Compound	System	Theory	Remark	Stable charge across the gap of GaAs [e]
an As dangling bond (backed by two Ga and one As) with added H near the interface of Al2O3 on As-terminated GaAs(001)	1.2 Å into the GaAs from interface 2, the lower As-terminated (001) face of GaAs against Al2O3	HSE06 hybrid DFT	one site in one model; shallow levels aren't counted; a lower structure may be missing	0.00